First-principles data

Calculations on Nb2CN (P3m1, no. 156) with PBEsol yield a density of states within about 0.4 eV of the Fermi level of 0.394 states/eV per atom and an energy relative to the P-3m1 order with 8% unlike pairs of -15.56 meV/atom.